## reaction [Fe(H2O)6]²⁺ + NH3 ⇌ [Fe(NH3)(H2O)5]²⁺ + H2O in aqueous solution
ωB97M-V/SMD//B3LYP-D4 with no outer waters results
remark: this method missed its lab check; the method's mean absolute error on like measurements is 8.1 log units
log10 of the binding constant at 25 °C: 4.5
standard Gibbs energy of reaction at 25 °C: -25.6 kJ/mol

## complexation equilibrium [Fe(C2H3O2)(H2O)5]²⁺ + C2H3O2⁻ ⇌ [Fe(C2H3O2)2(H2O)4]⁺ + H2O in water, ligand, in any protonation state: acetate
ωB97M-V/SMD//B3LYP-D4 with no outer waters results
remark: this method missed its lab check; the method's mean absolute error on like measurements is 8.1 log units
log10 of the binding constant at 25 °C: 11.5
standard Gibbs energy of reaction at 25 °C: -65.7 kJ/mol

## solution-phase equilibrium C3H3N2⁻ + [Hg(H2O)6]²⁺ ⇌ [Hg(C3H4N2)(OH)(H2O)]⁺ + 4 H2O (solvent: water), ligand, in any protonation state: imidazole
ωB97M-V/SMD//B3LYP-D4 with no outer waters results
remark: this method missed its lab check; the method's mean absolute error on like measurements is 8.1 log units
log10 of the binding constant at 25 °C: 29.7
standard Gibbs energy of reaction at 25 °C: -169.6 kJ/mol

## ligand substitution reaction [Co(H2O)6]³⁺ + C6H5N3 → [Co(C6H5N3)(H2O)5]³⁺ + H2O in water, ligand, in any protonation state: benzotriazole
ωB97M-V/SMD//B3LYP-D4 with 12 explicit outer waters results
remark: this method missed its lab check; the method's mean absolute error on like measurements is 1.8 log units
log10 of the binding constant at 25 °C: 2.6
standard Gibbs energy of reaction at 25 °C: -14.8 kJ/mol

## solution-phase equilibrium C2H4NO2⁻ + [Co(H2O)6]²⁺ ⇌ [Co(C2H4NO2)(H2O)4]⁺ + 2 H2O (solvent: water), ligand, in any protonation state: glycinate
LC-ωPBE-D3(BJ)/SMD//B3LYP-D4 with no outer waters results
remark: the same calculation in ωB97M-V/SMD missed its lab check; the method's mean absolute error on like measurements is 8.8 log units
log10 of the binding constant at 25 °C: 14.7

## equilibrium [SnF4(H2O)2](aq) + F⁻(aq) ⇌ [SnF5(H2O)]⁻(aq) + H2O
LC-ωPBE-D3(BJ)/SMD//B3LYP-D4 with no outer waters results
remark: the same calculation in ωB97M-V/SMD missed its lab check; the method's mean absolute error on like measurements is 8.8 log units
log10 of the binding constant at 25 °C: 20.2

## ligand exchange [Ru(H2O)6]²⁺ + C3H2O4²⁻ ⇄ [Ru(C3H2O4)(H2O)4]⁰ + 2 H2O in aqueous medium, ligand, in any protonation state: malonate
r²SCAN-D4/SMD//B3LYP-D4 with 12 explicit outer waters results
remark: the same calculation in ωB97M-V/SMD missed its lab check; the method's mean absolute error on like measurements is 1.9 log units; a structure keeps a stray imaginary mode
log10 of the binding constant at 25 °C: 10.5

## complexation equilibrium [Sn(NH3)4]²⁺ + NH3 ⇄ [Sn(NH3)5]²⁺ in water
ωB97M-V/SMD//B3LYP-D4 with no outer waters results
remark: this method missed its lab check; the method's mean absolute error on like measurements is 8.1 log units
log10 of the binding constant at 25 °C: -2.4
standard Gibbs energy of reaction at 25 °C: 13.7 kJ/mol

## solution-phase equilibrium C2H4NO2⁻ + [Pd(H2O)4]²⁺ ⇌ [Pd(C2H4NO2)(H2O)2]⁺ + 2 H2O (solvent: water), ligand, in any protonation state: glycinate
LC-ωPBE-D3(BJ)/SMD//B3LYP-D4 with no outer waters results
remark: the same calculation in ωB97M-V/SMD missed its lab check; the method's mean absolute error on like measurements is 8.8 log units; a structure keeps a stray imaginary mode
log10 of the binding constant at 25 °C: 29.7

## complex formation equilibrium [Ru(C2H7NO)(H2O)4]³⁺ + C2H7NO ⇄ [Ru(C2H7NO)2(H2O)2]³⁺ + 2 H2O in aqueous medium, ligand, in any protonation state: ethanolamine
ωB97M-V/SMD//B3LYP-D4 with 12 explicit outer waters results
remark: this method missed its lab check; the method's mean absolute error on like measurements is 1.8 log units; a structure keeps a stray imaginary mode
log10 of the binding constant at 25 °C: 7.3
standard Gibbs energy of reaction at 25 °C: -41.8 kJ/mol

## aqueous-phase complex formation equilibrium [In(H2O)6]³⁺ + C2H3N4⁻ ⇄ [In(C2H4N4)(OH)(H2O)4]²⁺ + H2O, ligand, in any protonation state: 3-amino-1,2,4-triazole
PBE0-D3(BJ)/SMD//B3LYP-D4 with 12 explicit outer waters results
remark: the same calculation in ωB97M-V/SMD missed its lab check; the method's mean absolute error on like measurements is 2.2 log units
log10 of the binding constant at 25 °C: 11.8

## reaction [Zn(H2O)6]²⁺ + C2H3N3 ⇌ [Zn(C2H3N3)(H2O)5]²⁺ + H2O in aqueous solution, ligand, in any protonation state: 1,2,4-triazole
LC-ωPBE-D3(BJ)/SMD//B3LYP-D4 with no outer waters results
remark: the same calculation in ωB97M-V/SMD missed its lab check; the method's mean absolute error on like measurements is 8.8 log units
log10 of the binding constant at 25 °C: 2.4

## the aqueous equilibrium [Ce(H2O)9]⁴⁺ + C2H4NO2⁻ ⇌ [Ce(C2H5NO2)(OH)(H2O)5]³⁺ + 3 H2O, ligand, in any protonation state: glycinate
ωB97M-V/SMD//B3LYP-D4 with 12 explicit outer waters results
remark: this method missed its lab check; the method's mean absolute error on like measurements is 1.8 log units
log10 of the binding constant at 25 °C: 11.7
standard Gibbs energy of reaction at 25 °C: -66.6 kJ/mol

## aqueous-phase complex formation equilibrium [Bi(H2O)8]³⁺ + C2H2N3⁻ ⇄ [Bi(C2H3N3)(OH)(H2O)6]²⁺ + H2O, ligand, in any protonation state: 1,2,4-triazole
ωB97M-V/SMD//B3LYP-D4 with 12 explicit outer waters results
remark: this method missed its lab check; the method's mean absolute error on like measurements is 1.8 log units
log10 of the binding constant at 25 °C: 10.0
standard Gibbs energy of reaction at 25 °C: -57.3 kJ/mol

## the aqueous equilibrium [RhCl4(H2O)2]⁻ + Cl⁻ ⇌ [RhCl5(H2O)]²⁻ + H2O
DLPNO-CCSD(T)/CBS//B3LYP-D4 plus ωB97M-V/SMD solvation with no outer waters results
remark: the same calculation in ωB97M-V/SMD missed its lab check; the method's mean absolute error on like measurements is 9.5 log units
log10 of the binding constant at 25 °C: 3.6

## ligand substitution reaction [In(NH3)3(H2O)3]³⁺ + NH3 → [In(NH3)4(H2O)2]³⁺ + H2O in water
ωB97M-V/C-PCM//B3LYP-D4 with no outer waters results
remark: the same calculation in ωB97M-V/SMD missed its lab check
log10 of the binding constant at 25 °C: 7.5

## reaction [Co(NH2OH)(H2O)5]²⁺ + NH2OH ⇌ [Co(NH2OH)2(H2O)4]²⁺ + H2O in aqueous solution, ligand, in any protonation state: hydroxylamine
PBE0-D3(BJ)/SMD//B3LYP-D4 with no outer waters results
remark: the same calculation in ωB97M-V/SMD missed its lab check; the method's mean absolute error on like measurements is 8.8 log units
log10 of the binding constant at 25 °C: 4.2

## [Ca(H2O)9]²⁺(aq) + Cl⁻(aq) ⇌ [CaCl(H2O)6]⁺(aq) + 3 H2O
ωB97M-V/SMD//B3LYP-D4 with no outer waters results
remark: this method missed its lab check; the method's mean absolute error on like measurements is 8.1 log units
log10 of the binding constant at 25 °C: 7.7
standard Gibbs energy of reaction at 25 °C: -43.7 kJ/mol

## reaction [Co(C3H4N2)(H2O)5]²⁺ + C3H4N2 ⇌ [Co(C3H4N2)2(H2O)4]²⁺ + H2O in aqueous solution, ligand, in any protonation state: pyrazole
r²SCAN-D4/SMD//B3LYP-D4 with no outer waters results
remark: the same calculation in ωB97M-V/SMD missed its lab check; the method's mean absolute error on like measurements is 8.8 log units
log10 of the binding constant at 25 °C: 1.7

## aqueous-phase complex formation equilibrium [Ru(H2O)6]³⁺ + C2H3O2⁻ ⇄ [Ru(C2H3O2)(H2O)5]²⁺ + H2O, ligand, in any protonation state: acetate
ωB97M-V/SMD//B3LYP-D4 with 12 explicit outer waters results
remark: this method missed its lab check; the method's mean absolute error on like measurements is 1.8 log units; a structure keeps a stray imaginary mode
log10 of the binding constant at 25 °C: 5.4
standard Gibbs energy of reaction at 25 °C: -30.8 kJ/mol

## the aqueous equilibrium [VF5(H2O)]²⁻ + F⁻ ⇌ [VF6]³⁻ + H2O
ωB97M-V/SMD//B3LYP-D4 with no outer waters results
remark: this method missed its lab check; the method's mean absolute error on like measurements is 8.1 log units
log10 of the binding constant at 25 °C: 6.2
standard Gibbs energy of reaction at 25 °C: -35.2 kJ/mol

## complexation equilibrium [Zn(H2O)6]²⁺ + H3SiO4⁻ ⇌ [Zn(H3SiO4)(H2O)5]⁺ + H2O in water, ligand, in any protonation state: silicate
ωB97M-V/SMD//B3LYP-D4 with no outer waters results
remark: this method missed its lab check; the method's mean absolute error on like measurements is 8.1 log units
log10 of the binding constant at 25 °C: 9.4
standard Gibbs energy of reaction at 25 °C: -53.5 kJ/mol

## ligand substitution reaction [Co(H2O)6]³⁺ + NH3 → [Co(NH3)(H2O)5]³⁺ + H2O in water
ωB97M-V/SMD//B3LYP-D4 with 12 explicit outer waters results
remark: this method missed its lab check; the method's mean absolute error on like measurements is 1.8 log units
log10 of the binding constant at 25 °C: 8.7
standard Gibbs energy of reaction at 25 °C: -49.7 kJ/mol

## aqueous equilibrium [Cu(CN)2(H2O)2]⁻ + CN⁻ ⇌ [Cu(CN)3]²⁻ + 2 H2O, ligand, in any protonation state: cyanide
DLPNO-CCSD(T)/CBS//B3LYP-D4 plus ωB97M-V/SMD solvation with no outer waters results
remark: the same calculation in ωB97M-V/SMD missed its lab check; the method's mean absolute error on like measurements is 9.5 log units
log10 of the binding constant at 25 °C: 9.8